DFT results

MnSe2 (space group #205), FM ordering by SCAN (remark: doubtful) -> formation enthalpy -0.5 eV atom⁻¹
ordered W0.75Mo0.25S0.25Se1.75 (space group #156), ε_biax = +2% in the (0001) plane, all other strains zero by GFN1-xTB (tight binding) -> m_e* 0.63 m_e
W3ZrS6Se2 (space group Imm2) by GFN1-xTB (tight binding) -> electronic DOS in a window of about ±0.4 eV centered on the Fermi energy 0.341 states/eV per atom
FeCoPtNi5 (space group #123) by GGA-PBE -> volume 12 Å³/atom